Calculated properties

AgBS2(102) (space group I-42d, No. 122) (terminated by S over Ag2B2S2, from the bulk band edges) was studied in r2SCAN meta-GGA, where its ionization energy equals 5.80 eV. A substitutional carbon impurity at the arsenic site (C(As)) in Sr3SnAs4 (space group Pnma, No. 62) (8d site (0.13, 0.53, 0.96)) was studied in r2SCAN+rVV10 with HSE06 band edges, where its transition level above valence band (+1/0) equals 0.27 eV, its transition level below conduction band (+1/0) equals 0.88 eV, its transition level above valence band (0/-1) equals 0.30 eV and its transition level below conduction band (0/-1) equals 0.85 eV. Within HSE06 hybrid DFT, Ca(H2PO4)2·H2O(-123) (space group P-1, No. 2) (terminated by H over H (out of CaH4O5), O (out of HPO2), H2O (out of CaH4O5), O (out of PO2), PO (out of PO2), H, CaH2O4 (out of CaH4O5), HPO (out of HPO2), HPO2, CaH3O5 (out of CaH4O5) and PO2, from the bulk band edges) is found to have an ionization energy of 8.02 eV. A substitutional tin impurity at the indium site (Sn(In)) in ordered In0.25Ga0.75N (space group P3m1, No. 156) (equilibrated with the crystal's decomposition phases) was studied in r2SCAN with HSE06 band edges, where its formation energy with Fermi level at valence band top (charge +1) equals -1.39 eV and its formation energy with Fermi level at valence band top (charge 0) equals 0.45 eV. The (110) surface of LaY4In5 (space group P4/mmm) (ending in LaY4In5 over LaY4In5) was studied in r2SCAN meta-GGA, where its work function equals 3.43 eV. Within r2SCAN meta-GGA, a self-trapped electron in Hf2(CN2)N2 (space group P-3m1) (remark: no self-trapped carrier was found) is found to have a trapping energy of 0.00 eV. A zinc vacancy defect (Vac(Zn)) in clinopyroxene zinc metasilicate (Wyckoff position 4e at (0, 0.77, 0.25)) was studied in r2SCAN with HSE06 band edges, where its transition level above valence band (-1/-2) equals 2.29 eV and its transition level below conduction band (-1/-2) equals 3.25 eV. Within r2SCAN meta-GGA, a complex of a substitutional yttrium impurity at the tin site and a substitutional potassium impurity at the tin site (Y(Sn)–K(Sn)) in α-tin monoxide is found to have a lowest energy found relative to the nearest pair (charge 0, 4.94 Å apart) of 0.08 eV. Within r2SCAN meta-GGA, the Cu–Sn exchange defect in Cu3Sn (space group Cmcm, No. 63) (charge: 0) is found to have an energy to exchange two nearby atoms of 1.06 eV. An oxygen vacancy defect (Vac(O)) in defect spinel Zn2Ti3O8 (24e site, x = 0.11, y = 0.14, z = 0.39, in the growth limit that most favours the defect) was studied in r2SCAN with HSE06 band edges (remark: further charges may be stable), where its formation energy with Fermi level in mid gap equals -0.42 eV. Within r2SCAN meta-GGA, Ba2PtO3(110) (space group Immm, No. 71) (terminated by half a plane of O over Ba2PtO2) is found to have an outer atoms move out from slab middle (O) of -0.38 Å. BaRuO4F(021) (space group P-1, No. 2) (terminated by O over O, O, O and BaRuF, from the bulk band edges) was studied in HSE06 hybrid DFT, where its electron affinity equals 5.88 eV.